DFT results

RPBE//rev-vdW-DF2 gives the H-transfer step from adsorbed N2H4 to the Ru(10-11) surface, N2H4* → NH2NH* + H* (remark: not checked against measurements) a ΔEr (each adsorbed species calculated separately) of -0.71 eV.
r2SCAN+rVV10 gives layered hexagonal (held flat) Al0.83Sc0.17N with In on 8.33% of the cation sites (stress-free, one quasi-random Al36Sc8In4N48 cell) an average effective coordination number of Al of 4.5, a mean bond distance of Al to its bonded neighbours of 1.966 Å, an average effective coordination number of In of 4.9, a mean bond distance of In to its bonded neighbours of 2.152 Å, an average effective coordination number of Sc of 4.9 and a mean bond distance of Sc to its bonded neighbours of 2.103 Å.
r2SCAN+rVV10 gives La-doped polar orthorhombic HfO2 (Pca2₁) with La on 12.5% of cation sites and charge-compensating vacancies on 3.12% of O sites (fully relaxed, one Hf28La4O62 special quasirandom structure (SQS), single-domain, x_1 along the long axis and x_3 along P, with P referenced to fluorite) (remark: not checked against measurements) a second-order elastic constant C11 of 317 GPa, a second-order elastic constant C22 of 366 GPa, a second-order elastic constant C33 of 370 GPa, a second-order elastic constant C23 of 136 GPa, a second-order elastic constant C13 of 128 GPa and a second-order elastic constant C12 of 127 GPa.
r2SCAN on r2SCAN+rVV10 geometries gives a surface O atom (bonded to 3 Hf, and to Hf of the adsorbate; 1.5 Å below the adsorbate-free surface's top heavy atom) beside the adsorbed product of the step O-H* + O-Hf(C5H5)(NMe2)2* → (O)2Hf(C5H5)(NMe2)* + HNMe2 (earlier: HfCp(NMe2)3 binds at O-H and loses NMe2 as HNMe2) on hydroxylated m-HfO2(-111) with terminal and bridging OH coverages of 2.3 and 2.3 nm⁻² (adsorbed at a surface density of 0.76 × 10¹⁴ per cm²) (remark: the product may have lower forms) a Bader effective charge of oxygen in the ground state of -1.33 e and a Bader charge on O in the core-hole state, including the charge of the hole of -0.81 e.